{"formula": "Ni8Sn", "sg": "I4/mmm", "xc": "r2SCAN meta-GGA", "average Bader volume per Ni atom [Å³]": 11.1, "average Bader volume per Sn atom [Å³]": 14.4}
{"formula": "NiPd2Sn6", "sg": "P21/c", "xc": "r2SCAN meta-GGA", "closest Ni–Sn contact distance [Å]": 2.55, "closest Pd–Sn contact distance [Å]": 2.67}
{"formula": "Ra2HoCu2CoO7", "sg": "Pmmm", "xc": "r²SCAN+U", "closest Co–O contact distance [Å]": 1.80, "closest Cu–O contact distance [Å]": 1.94, "closest Ho–O contact distance [Å]": 2.39, "closest Ra–O contact distance [Å]": 2.78}
{"formula": "ZrPd", "sg": "Cmcm", "xc": "r2SCAN meta-GGA", "wavelength of the reflectance dip [nm]": 400, "reflectance at the dip [%]": 39}
{"formula": "AlAuLa2Se5", "sg": "Cmc21", "xc": "r²SCAN+rVV10", "me* [mₑ]": 1.00}
{"formula": "La5Sn11", "sg": "Immm", "xc": "r2SCAN meta-GGA", "plasma energy [eV]": 3.57, "rms band velocity at the Fermi level [×10⁵ m/s]": 5.70, "ρ0λ product [×10⁻¹⁶ Ω m²]": 25.0, "minimum plasma frequency [eV]": 1.71, "ħω_p (max) [eV]": 4.54, "ρ0λ along the best axis [×10⁻¹⁶ Ω m²]": 16.1}
{"formula": "FeKS3Zr", "sg": "Cmcm", "xc": "r2SCAN meta-GGA", "iron site moment [μ_B]": 2.88, "zirconium site moment [μ_B]": -0.18}
{"formula": "Ga2MgTe4", "sg": "P-42m", "xc": "r²SCAN+rVV10 shifted to the HSE06 gap", "static refractive index n(0)": 2.81, "high-frequency relative permittivity": 7.87, "optical constant n at 589 nm": 3.21, "Δn(λ → ∞)": 0.004, "refractive-index anisotropy at 589 nm": 0.003, "direct absorption edge (α = 1 μm⁻¹) [eV]": 1.63}
{"formula": "Br2Cl5Cu2K3", "sg": "I4/mmm", "xc": "r²SCAN+U+rVV10", "density of states at the Fermi energy [per eV per atom]": 0.17}
{"formula": "Mn2O4Tl", "sg": "C2/c", "xc": "r²SCAN+U", "heat of formation [eV atom⁻¹]": -1.61}
{"formula": "Al7Hf6", "sg": "R-3m", "xc": "r2SCAN meta-GGA", "elastic constant C11 [GPa]": 261, "elastic constant C12 [GPa]": 51.0, "elastic constant C13 [GPa]": 65.7, "elastic constant C33 [GPa]": 237, "elastic constant C44 [GPa]": 95.4, "elastic constant C14 [GPa]": -4.1}
{"formula": "HoNa2PuTe4", "sg": "P2/m", "xc": "r²SCAN+rVV10", "electron effective mass along the b axis [mₑ]": 5.1, "electron effective mass along a direction 7° from [100] [mₑ]": 13, "electron effective mass me* at 7° from the (001) normal [mₑ]": 19}
{"formula": "CCoY2Zn", "sg": "P4/mmm", "xc": "r2SCAN meta-GGA", "real part ε1 of the complex permittivity for 633 nm light": 2.7, "imaginary part of the dielectric function at 633 nm": 16}
{"formula": "Ba2FeN2", "sg": "C2/m", "xc": "r2SCAN meta-GGA", "mean Fe spin magnetic moment including the spin polarization it induces [μ_B]": 3.05}
{"formula": "zircon-type CrEuO4", "xc": "r2SCAN meta-GGA", "worst-axis ρ0λ [×10⁻¹⁶ Ω m²]": 69.6, "degree of transport spin polarisation [%]": 100}
{"formula": "TiZn3Zr12", "sg": "P4/mmm", "xc": "r2SCAN meta-GGA", "plasma energy [eV]": 2.59, "rms band velocity at the Fermi level [×10⁵ m/s]": 2.38, "ρ0λ product [×10⁻¹⁶ Ω m²]": 18.9, "minimum plasma frequency [eV]": 2.37, "ħω_p (max) [eV]": 2.69, "ρ0λ along the best axis [×10⁻¹⁶ Ω m²]": 17.0}
{"formula": "Ni3Si", "sg": "I4/mmm", "xc": "r2SCAN meta-GGA", "400–700 nm absorption cross section per volume of a sphere in water in the small-particle limit [μm²/μm³]": 18, "700–1350 nm absorption cross section per volume of a sphere in water in the small-particle limit [μm²/μm³]": 3.6}
{"formula": "HInSe2", "sg": "Cc", "xc": "HSE06 hybrid DFT", "calculated minimum direct band gap [eV]": 1.60, "calculated band gap in the presence of spin-orbit coupling [eV]": 1.56}
{"formula": "GaPd4Sb3Sr2", "sg": "P-4m2", "xc": "r2SCAN meta-GGA", "absolute value of the nuclear quadrupole coupling constant of gallium [MHz]": 16.3, "highest zero-field quadrupole resonance frequency of the Ga nuclei [MHz]": 8.16}
{"formula": "AcNd2Rb3Se6", "sg": "C2/m", "xc": "r²SCAN+rVV10", "closest Nd–Se contact distance [Å]": 2.99, "closest Ac–Se contact distance [Å]": 3.10, "closest Rb–Se contact distance [Å]": 3.39}
{"formula": "Ag3Ca2Ga4Sn", "sg": "P-4m2", "xc": "r2SCAN meta-GGA", "spectral width of the hyperbolic regime [eV]": 0.00, "absorptive part ε2 of the interband dielectric function averaged from 800 to 2500 nm": 33}
{"formula": "SrIrPdGaSn", "sg": "P4/nmm", "xc": "r2SCAN meta-GGA", "closest Pd–Ga contact distance [Å]": 2.54, "closest Ir–Sn contact distance [Å]": 2.63, "closest Sr–Sn contact distance [Å]": 3.38}
{"formula": "CeIr2Ge2", "sg": "P4/nmm", "xc": "r2SCAN meta-GGA", "L* (CIELAB colour)": 77, "a*": -4, "b* coordinate in CIELAB colour space": 5, "chroma C*": 6}
{"formula": "Ca4SnZn3", "sg": "R-3m", "xc": "r2SCAN meta-GGA", "closest Ca–Zn contact distance [Å]": 3.09, "closest Ca–Sn contact distance [Å]": 3.22}